Calculated properties

r2SCAN run on Sc2Fe3Cu [P63/mmc] finished: volume-normalised absorption cross-section of a small spherical particle in water over 400–700 nm = 16 μm²/μm³, volume-normalised absorption cross-section of a small spherical particle in water over 700–1350 nm = 5.2 μm²/μm³
r2SCAN run on BaMg2ZnIn [I4mm] finished: volume-normalised absorption cross-section of a small spherical particle in water over 400–700 nm = 23 μm²/μm³, volume-normalised absorption cross-section of a small spherical particle in water over 700–1350 nm = 5.9 μm²/μm³
r2SCAN run on ZrV [P4/nmm] finished: volume-normalised absorption cross-section of a small spherical particle in water over 400–700 nm = 12 μm²/μm³, volume-normalised absorption cross-section of a small spherical particle in water over 700–1350 nm = 4.5 μm²/μm³
r2SCAN run on Ni3Zn2In [P4/mmm] finished: volume-normalised absorption cross-section of a small spherical particle in water over 400–700 nm = 24 μm²/μm³, volume-normalised absorption cross-section of a small spherical particle in water over 700–1350 nm = 6.4 μm²/μm³
r2SCAN run on MgAu5Zn4 [P4/mmm] finished: volume-normalised absorption cross-section of a small spherical particle in water over 400–700 nm = 12 μm²/μm³, volume-normalised absorption cross-section of a small spherical particle in water over 700–1350 nm = 2.1 μm²/μm³
r2SCAN run on Pd3Au2Zn2 [R-3m] finished: volume-normalised absorption cross-section of a small spherical particle in water over 400–700 nm = 21 μm²/μm³, volume-normalised absorption cross-section of a small spherical particle in water over 700–1350 nm = 5.8 μm²/μm³
r²SCAN+rVV10 run on Y8CAs3Se3 [R-3m] finished: volume-normalised absorption cross-section of a small spherical particle in water over 400–700 nm = 12 μm²/μm³, volume-normalised absorption cross-section of a small spherical particle in water over 700–1350 nm = 18 μm²/μm³
r2SCAN run on Mg2Rh5CuSi2 [P4/mbm] finished: volume-normalised absorption cross-section of a small spherical particle in water over 400–700 nm = 19 μm²/μm³, volume-normalised absorption cross-section of a small spherical particle in water over 700–1350 nm = 5.7 μm²/μm³
r2SCAN run on ZrNb2Al [Cmcm] finished: volume-normalised absorption cross-section of a small spherical particle in water over 400–700 nm = 15 μm²/μm³, volume-normalised absorption cross-section of a small spherical particle in water over 700–1350 nm = 4.5 μm²/μm³
r2SCAN run on half-Heusler ZrRuSb finished: volume-normalised absorption cross-section of a small spherical particle in water over 400–700 nm = 5.6 μm²/μm³, volume-normalised absorption cross-section of a small spherical particle in water over 700–1350 nm = 8.2 μm²/μm³
r2SCAN run on Ti3Ir2Ga [P4/mmm] finished: volume-normalised absorption cross-section of a small spherical particle in water over 400–700 nm = 8.6 μm²/μm³, volume-normalised absorption cross-section of a small spherical particle in water over 700–1350 nm = 4.1 μm²/μm³
r2SCAN run on Nd3Ni6Si2 [Im-3m] finished: volume-normalised absorption cross-section of a small spherical particle in water over 400–700 nm = 16 μm²/μm³, volume-normalised absorption cross-section of a small spherical particle in water over 700–1350 nm = 3.1 μm²/μm³